First-principles data

| Formula | Symmetry | System | Theory | Result |
|---|---|---|---|---|
| Pb2ZrTiO6 | P4mm, no. 99 | - | DFT (PBE) | a-axis lattice constant 4.002 Å; ρ_calc 7.557 g cm⁻³; average nearest-neighbor distance 2.068 Å |
| IrCo | R-3m, no. 166 | - | DFT (PBE) | a-axis lattice constant 2.666 Å; c lattice constant 12.60 Å; ρ_calc 16.13 g cm⁻³; average nearest-neighbor distance 2.604 Å |
| ZrRuC | P-62m, no. 189 | +1.2% biaxial strain in the (11-20) plane | DFT (PBE) | a-axis lattice constant 6.372 Å; c lattice constant 3.346 Å; ρ_calc 8.742 g cm⁻³; average nearest-neighbor distance 2.386 Å; shortest C nearest-neighbour distance 2.230 Å; maximum distance from C to its first-shell neighbors 2.553 Å |
| Ir7Ni | C2/m, no. 12 | +2.4% biaxial strain in the (100) plane | DFT (PBEsol) | a-axis lattice constant 9.234 Å; length of lattice vector b 5.505 Å; c lattice constant 4.757 Å; ρ_calc 20.55 g cm⁻³; average nearest-neighbor distance 2.681 Å; shortest Ir nearest-neighbour distance 2.677 Å |